CBrN (Pmmn) by HISS -> theoretical Eg (direct) 6.907 eV
IrNiSi (No. 129), at 3 GPa by DFT-PBEsol -> theoretical E_gap 0.00 eV
BeCdHgTe3 (No. 8) by DFT-HSE06 -> elastic Debye temperature θD 191.5 K
ordered Ba3Si0.5Ge0.5O (No. 123) by DFT-PBEsol -> K0 43 GPa
ordered ZnS0.25Se0.75 (No. 38), -1% uniaxial strain along [010] by PET-OMat-S (machine-learned potential) -> volume per atom 22.6 Å^3/atom
Ti2Co3NiSiGe3 (No. 1) by DFT-PBEsol -> density of states N(E) averaged over approximately EF ± 0.2 eV 0.760 states/eV per atom
MgScAl6 (No. 123), -0.5% biaxial strain in the (001) plane by DFT-HSE06 -> density of states N(E) averaged over approximately EF ± 0.2 eV 0.281 states/eV per atom
Hf3Te2 (I4/mmm), +1.2% biaxial strain in the (001) plane by r2SCAN+D3(BJ) -> strain component in the direction normal to (001) -0.736 %